Computed values

At the LC-ωPBE level, an As dangling bond (backed by two Ga and one In) near the interface of Al2O3 on In0.5Ga0.5As(110) (1.0 Å into the In0.5Ga0.5As from interface 1, the upper (110) face of In0.5Ga0.5As against Al2O3, total charge 0, reaction: As• + H2O → As-OH + H) (remark: one path at one site in one model; the released atom ends up bonded, not free; an end point may not be fully relaxed; more than one step, with one saddle converged; the path dips below its start; not checked against measurements) shows an energy barrier from the initial state to the transition state of 1.84 eV. According to r2SCAN+rVV10, a Si dangling bond (backed by two Si and one O) near the interface of SiO2 on Si(001) (1.2 Å into the Si from interface 1, total charge 0, reaction: Si-Cl + H2O → Si-OH + HCl) (remark: one path at one site in one model; an end point may not be fully relaxed; not checked against measurements) has an energy barrier from the initial state to the transition state of 1.21 eV, a backward barrier of 0.14 eV and a reaction energy (negative = exothermic) of 1.07 eV. According to r²SCAN, an O vacancy near the interface of m-HfO2(001) on a-SiO2 (2.2 Å into the amorphous SiO2 from interface 1, total charge 0, reaction: among the atoms of Si-Si + HCl, a step that breaks Si-Si and Cl-H and forms Hf-Cl, Hf-O, Si-Cl, Si-O and Si-H) (remark: one path at one site in one model; a more direct path may be much lower; HSE06 and r2SCAN have different tops; not checked against measurements) has an energy barrier from the initial state to the transition state of 1.35 eV and a backward barrier of 3.50 eV. At the r²SCAN level, an O dangling bond (backed by one Si) near the interface of SiO2 on the polar faces of 4H-SiC (3.3 Å into the amorphous SiO2 from interface 1, the Si face, (0001), of 4H-SiC against SiO2, total charge +1, reaction: among the atoms of O-H + H on an anion, a step that breaks Si-C, O-H and O-H and forms C-H and O-H) (remark: one path at one site in one model; a more direct path may be much lower; an end point may not be fully relaxed; more than one step, with one saddle converged; the same calculation in HSE06 missed its lab check) shows an energy barrier from the initial state to the transition state of 1.30 eV.